Tersoff (force field) predicts that GeSi3 (R3m) (-1% biaxial strain in the (0001) plane) has a lowest optical phonon at the zone centre (negative if imaginary) of 146.7 cm⁻¹. PET-OMAD-S+D3(BJ) (machine-learned potential) predicts that HfSSe (C2/m) (+0.75% shear strain between [010] and [001]) has a lowest optical phonon at the zone centre (negative if imaginary) of 60.49 cm⁻¹. PBE+D3(BJ) predicts that rhombohedral Sb2Se3 (R-3m) has a lowest optical phonon at the zone centre (negative if imaginary) of 54.61 cm⁻¹. PET-OMAD-S+D3(BJ) (machine-learned potential) gives Bi2Te2S (No. 166) (biaxially strained by +2.4% in the (0001) plane) a lowest optical phonon at the zone centre (negative if imaginary) of 43.82 cm⁻¹. PBEsol predicts that ordered CuGa0.5In0.5O2 (No. 164) has a lowest optical phonon at the zone centre (negative if imaginary) of 41.25 cm⁻¹. CHGNet 0.3.0 (machine-learned potential) predicts that Li2SnMoO6 (No. 146) has a lowest optical phonon at the zone centre (negative if imaginary) of 83.21 cm⁻¹. PBE gives ordered CdS0.5Se0.5 (No. 123) a lowest optical phonon at the zone centre (negative if imaginary) of 31.97 cm⁻¹. MACE-MPA-0 (machine-learned potential) predicts that a sheet of TaWS4 (+1.5% uniaxial strain in its plane, at right angles to a shortest lattice vector) has a lowest optical phonon at the zone centre (negative if imaginary) of 82.83 cm⁻¹. PBEsol gives InAl2BP4 (No. 156) ([0001] axis strained by +1.5%, remaining dimensions unchanged) a lowest optical phonon at the zone centre (negative if imaginary) of 52.37 cm⁻¹. PET-OMat-S (machine-learned potential) predicts that CuPt-ordered In0.5Ga0.5Sb (No. 160) (biaxially strained by +1.5% in the (0001) plane) has a lowest optical phonon at the zone centre (negative if imaginary) of 30.57 cm⁻¹. PBEsol gives ordered Ta0.5Nb0.5VO5 (No. 6) (biaxially strained by -2.4% in the (100) plane) a lowest optical phonon at the zone centre (negative if imaginary) of 29.82 cm⁻¹, a mean electronic relative permittivity of 5.372 and a long-wavelength refractive index (mean over directions) of 2.318. PBEsol gives Ga3P2As (No. 156) (at the lattice parameters of Al3P2As) a lowest optical phonon at the zone centre (negative if imaginary) of 62.00 cm⁻¹.